Simulation summary

crystal	space group	system	functional	remark	result
reaction Rh(hfac)(CO)2(g) + NH3(g) → Rh(s) + 2 CF3CHO(g) + HCN(g) + 2 CO(g) + 1/2 H2(g)	-	hfac: hexafluoroacetylacetonate	ωB97M(2) with measured sublimation enthalpies	the same calculation in ωB97M-V missed its lab check	reaction enthalpy at 298 K 3.11 eV
gaseous GaMe2(OH)	-	name: hydroxodimethylgallium	G0W0@ωB97X-D3(BJ)//ωB97X-D3(BJ)	-	binding energy of occupied level 1 (counted from the highest, with levels of like energy grouped) 10.2 eV
clean (100) surface of germanium with p(2×2) ordering of buckled dimers	-	surface Ge atom (bonded to 3 Ge, and to O of the adsorbate; 0.4 Å below the adsorbate-free surface's top heavy atom) beside the adsorbed product of the step H2O → OH* + H* (H2O dissociates at a bond to H), coverage 0.78 × 10¹⁴ cm⁻²	PBEsol ΔSCF on r2SCAN+rVV10 geometries	a 3p hole stands in for the 3d one; the product may have lower forms	core-level Ge 3d5/2 binding energy (from the vacuum level of the adsorbate-free surface, calibrated to one measured line) 34.36 eV; core-level Ge 3d5/2 binding-energy shift (relative to the substrate's own line) 0.54 eV
2H-MoTe2	-	Na atom occupying a Mo lattice site	HSE06	a charge may not be stable; a further charge may be stable	lowest stable charge -2 e
electron-impact ion-pair formation from gas-phase MnBr(CO)3 giving Mn(CO)3⁺ and Br⁻	-	-	CCSD(T)//ωB97X-D3(BJ)	not checked against measurements; some of this molecule's thresholds have a large triples correction	thermochemical threshold energy at 0 K 7.27 eV
V_OH defect (one H inside an O vacancy) in a-In-Al-Zn-O with In:Al:Zn = 3:1:2	-	defect charge 0, H lying 2.54 Å from the closest O and bound to Zn at 1.71 Å and to In at 2.07 and 2.40 Å	r2SCAN	a learned potential made the glass	Bader charge of H -0.50 e
N-substituted 2H-MoTe2 (P63/mmc, 2.08% of Te replaced, N_N = 5.4×10²⁰ cm⁻³)	-	non-SOC calculation, bulk layered phase, ordered array of charge-neutral dopants, undoped lattice constants from r2SCAN+rVV10	TASK on r2SCAN+rVV10 geometries	not checked against measurements; its carriers are neither clearly free nor bound	shift of the conduction band edge on doping (aligned at the host's cores) 0.061 eV; spectral weight kept by the conduction band edge 86 %; share of the conduction band edge on N 0.1 %; spin splitting of the conduction band edge (minority minus majority) 0.024 eV
CaF2	Fm-3m	La on Ca's site next to a vacancy of F, in its lowest form at each charge	r2SCAN	the supercell may bias an open shell's anisotropy; not checked against measurements	slope of the formation energy with tensile biaxial strain in the (001) plane (charge +1, Fermi level at the valence band top) -84 meV/%; slope of the formation energy with tensile strain under uniaxial stress along [110] (charge +1, Fermi level at the valence band top, minimum over orientations) -27 meV/%; slope of the formation energy with tensile strain under uniaxial stress along [110] (charge +1, Fermi level at the valence band top, maximum over orientations) -17 meV/%
bare monoclinic ZrO2(-111)	-	C atom (bonded to 3 H and In; C-In 2.19 Å) of intact adsorbed InMe3, coverage 0.75 per nm²	HSE06 ΔSCF on r2SCAN+rVV10 geometries	its lab check passed, but had no case like this	core-level C 1s binding energy (from the vacuum level of the adsorbate-free surface, calibrated to one measured line) 288.57 eV
amorphous indium zinc oxide with an atomic In:Zn ratio of 1:3	-	Zn atom (bonded to 4 O; 2.12 Å from the defect) at an O vacancy (charge 0; the missing O was bonded to 4 Zn; nearest metals Zn at 1.6 Å, Zn at 1.8 Å, Zn at 1.9 Å, Zn at 2.1 Å and Zn at 3.5 Å)	LAK on r2SCAN geometries	such values missed their lab check; a learned potential made the glass	quadrupole coupling C_Q of ⁶⁷Zn 19.6 MHz
wurtzite GaN with Mg on 12.5% of the cation sites and Sn on 12.5% of the cation sites	-	stress-free, one quasi-random Ga36Mg6Sn6N48 cell	HSE06 on r2SCAN+rVV10 geometries	this method missed its lab check	calculated band gap (counting any defect levels) 2.09 eV
unpassivated (110) face of rutile-structured TiO2	-	ordered monolayer of the carboxylic acid C12H25NO2 (R-COOH → RCOO* + H*, R = 11-aminoundecyl, H* on a surface anion), molecular coverage 3.49 nm⁻², 2 per periodic cell	rev-vdW-DF2	this kind of calculation missed its lab check; sensitive to the slab's thickness; such changes were mostly too negative; protons moved, so the layer isn't quite the equation's product	change in work function on coating (the step in the vacuum level, with no band bending) -2.48 eV
θ-Al2O3	No. 12	vacancy-assisted diffusion of substitutional Ca on Al sites, path: the lowest for long-range travel along one line, charge -4	r2SCAN	depends on the cell's size; not checked against measurements	migration barrier 3.01 eV
H-terminated Si(111)	-	reaction Cl(g) + H* → HCl(g) (abstraction by a radical) at a surface Si atom, lateral cell size 1.15 nm²	r2SCAN+rVV10	a state is metallic, and so sensitive to the k-mesh; other bonds change too	Cl-H distance at the transition state (a bond that the reaction forms) 1.96 Å; Si-H distance at the transition state (a bond that the reaction breaks) 1.54 Å; lower bound on the transition state's imaginary frequency 337 cm-1
hydroxylated m-HfO2(-111) (2.3 terminal OH and 2.3 μ-OH per nm²)	-	band of the C-C stretch of CH3 bonded to C (2 modes per cell) at the reacting site after the step O-H* + GaEt3 → O-GaEt2* + C2H6, A_cell = 1.3 nm²	rev-vdW-DF2	such values missed their lab check in r2SCAN+rVV10; the product may have lower forms	harmonic wavenumber (intensity-weighted mean) 1000 cm-1
gaseous AlH(iBu)	-	name: hydrido(isobutyl)aluminium	G0W0@ωB97X-D3(BJ)//ωB97X-D3(BJ)	not checked against measurements	binding energy of occupied level 1 (counted from the highest, with levels of like energy grouped) 7.4 eV; binding energy of occupied level 2 (counted from the highest, with levels of like energy grouped) 9.8 eV; binding energy of occupied level 3 (counted from the highest, with levels of like energy grouped) 10.3 eV; binding energy of occupied level 4 (counted from the highest, with levels of like energy grouped) 11.8 eV; binding energy of occupied level 5 (counted from the highest, with levels of like energy grouped) 12.4 eV; binding energy of occupied level 6 (counted from the highest, with levels of like energy grouped) 12.9 eV